Simulation summary

WTe₂ (tungsten ditelluride) (Pmn2₁), freestanding sheet, 1 monolayer by PBE → density of electronic states g(E) within roughly 0.2 eV on either side of the Fermi level 0.173 states/eV per atom
SnSi₂CGe₂ (I4̄m2) by PBE (remark: doubtful) → density of electronic states g(E) within roughly 0.2 eV on either side of the Fermi level 0.313 states/eV per atom
ordered W₀.₅Mo₀.₅Si₂ (110) (Imma), t_film = 5.9 Å by r2SCAN+SOC → density of electronic states g(E) within roughly 0.2 eV on either side of the Fermi level 0.413 states/eV per atom
Fe₂CoNi (P4/mmm) by LDA → density of electronic states g(E) within roughly 0.2 eV on either side of the Fermi level 1.232 states/eV per atom, mean magnitude of the group velocity on the Fermi surface 2.307 10⁵ m/s, spin polarisation near the Fermi level -68.07 %, largest atomic spin magnetic moment 2.524 μB
AuCuSn₈ (C222) by PBEsol (remark: doubtful) → density of electronic states g(E) within roughly 0.2 eV on either side of the Fermi level 0.458 states/eV per atom
TiAl3-type VPd₃ by WC → density of electronic states g(E) within roughly 0.2 eV on either side of the Fermi level 0.808 states/eV per atom, mean magnitude of the group velocity on the Fermi surface 3.027 10⁵ m/s, spin polarisation near the Fermi level 35.92 %, largest atomic spin magnetic moment 0.698 μB
monoclinic Cr3Se4 (C2/m), (001) surface, 11.4 Å film by PBEsol → density of electronic states g(E) within roughly 0.2 eV on either side of the Fermi level 0.402 states/eV per atom, spin polarisation near the Fermi level 94.89 %, largest atomic spin magnetic moment 3.617 μB
NaMoSO (R3m) by AM05 → density of electronic states g(E) within roughly 0.2 eV on either side of the Fermi level 0.396 states/eV per atom, mean magnitude of the group velocity on the Fermi surface 4.510 10⁵ m/s
Ru₂P (diruthenium phosphide) (Fm3̄m), (111) slab, t_film = 9.5 Å by LDA → density of electronic states g(E) within roughly 0.2 eV on either side of the Fermi level 1.370 states/eV per atom
WGeSi, slab model of the (110) surface, approx. thickness 12 Å, Pt instead of the outermost Ge by PBEsol → density of electronic states g(E) within roughly 0.2 eV on either side of the Fermi level 0.539 states/eV per atom
ordered GaP₀.₅Sb₀.₅ (112̄0) (R3m), t_film = 6.1 Å by PBE (remark: doubtful) → density of electronic states g(E) within roughly 0.2 eV on either side of the Fermi level 0.089 states/eV per atom
Si₂CGe (112̄0) (R3m), t_film = 7.1 Å by PBE → density of electronic states g(E) within roughly 0.2 eV on either side of the Fermi level 0.198 states/eV per atom
WC-type vanadium carbide (112̄0), t_film = 8.4 Å by PBEsol → density of electronic states g(E) within roughly 0.2 eV on either side of the Fermi level 0.632 states/eV per atom, spin polarisation near the Fermi level -7.45 %, largest atomic spin magnetic moment 0.359 μB
HfPtSe₃Te (Pm), freestanding sheet, number of layers: 2 by rev-vdW-DF2 → density of electronic states g(E) within roughly 0.2 eV on either side of the Fermi level 0.272 states/eV per atom
TiAg (100) (P4/nmm), t_film = 4.3 Å by LDA → density of electronic states g(E) within roughly 0.2 eV on either side of the Fermi level 1.347 states/eV per atom
Te (Pm-3m), (001) surface, 6.4 Å film by r2SCAN → density of electronic states g(E) within roughly 0.2 eV on either side of the Fermi level 0.739 states/eV per atom
alpha-bismuth (0001), t_film = 7.8 Å by PBE+D3(BJ) → density of electronic states g(E) within roughly 0.2 eV on either side of the Fermi level 0.126 states/eV per atom
MnFeB₂, slab model of the (100) surface, thickness t ≈ 7 Å (ordered-cell indices) by PBEsol → density of electronic states g(E) within roughly 0.2 eV on either side of the Fermi level 0.496 states/eV per atom, spin polarisation near the Fermi level -55.37 %, largest atomic spin magnetic moment 2.477 μB
ZrTa₂C₃ (101̄0) (P3̄m1), t_film = 11.0 Å by vdW-DF-cx → density of electronic states g(E) within roughly 0.2 eV on either side of the Fermi level 0.277 states/eV per atom
SnSTe (P3m1), sheet, 1 layer by PBEsol+D3 → density of electronic states g(E) within roughly 0.2 eV on either side of the Fermi level 0.383 states/eV per atom
Pt3Hg (Pm-3m), (111) surface, 9.3 Å film by r2SCAN → density of electronic states g(E) within roughly 0.2 eV on either side of the Fermi level 1.019 states/eV per atom
Ti₃O₅ (trititanium pentoxide) (Cmcm), (001) slab, t_film = 14.9 Å by r2SCAN → density of electronic states g(E) within roughly 0.2 eV on either side of the Fermi level 0.339 states/eV per atom, spin polarisation near the Fermi level 18.05 %, largest atomic spin magnetic moment 0.387 μB
ordered Ta₀.₅Nb₀.₅C (110) (P4/mmm), t_film = 4.4 Å by rev-vdW-DF2 (remark: doubtful) → density of electronic states g(E) within roughly 0.2 eV on either side of the Fermi level 0.397 states/eV per atom
ordered Zr₀.₅Ti₀.₅Si (010) (Pmc2₁), t_film = 10.4 Å by optB88-vdW → density of electronic states g(E) within roughly 0.2 eV on either side of the Fermi level 0.739 states/eV per atom
RbC8 (P6/mmm) by PBE → density of electronic states g(E) within roughly 0.2 eV on either side of the Fermi level 0.240 states/eV per atom, G_VRH 66.72 GPa, modulus of elasticity (Hill average) 162.4 GPa, elastic stiffness c11 586.9 GPa, elastic stiffness c12 82.13 GPa, elastic stiffness c13 16.38 GPa
ZrTi₂N₃ (P3̄m1) by r2SCAN+rVV10 → density of electronic states g(E) within roughly 0.2 eV on either side of the Fermi level 0.361 states/eV per atom
MnCoPdNi (Pmm2), (110) surface, 4.2 Å film by PBEsol → density of electronic states g(E) within roughly 0.2 eV on either side of the Fermi level 1.102 states/eV per atom, spin polarisation near the Fermi level -61.99 %, largest atomic spin magnetic moment 3.580 μB
ordered NiGe₀.₅Si₀.₅ (010) (Pmc2₁), t_film = 11.3 Å by PBEsol → density of electronic states g(E) within roughly 0.2 eV on either side of the Fermi level 0.515 states/eV per atom
FeRh2Ni (P-6m2), (11-20) surface, 6.5 Å film by PBEsol (remark: doubtful) → density of electronic states g(E) within roughly 0.2 eV on either side of the Fermi level 2.004 states/eV per atom
hcp magnesium (0001) (P6₃/mmc), t_film = 5.2 Å by PBEsol (remark: doubtful) → density of electronic states g(E) within roughly 0.2 eV on either side of the Fermi level 0.578 states/eV per atom
ZrGe (Fm-3m), (001) surface, 10.8 Å film by PBE → density of electronic states g(E) within roughly 0.2 eV on either side of the Fermi level 0.228 states/eV per atom
NbNiSi (F4̄3m) by PBEsol → density of electronic states g(E) within roughly 0.2 eV on either side of the Fermi level 0.947 states/eV per atom, mean magnitude of the group velocity on the Fermi surface 3.080 10⁵ m/s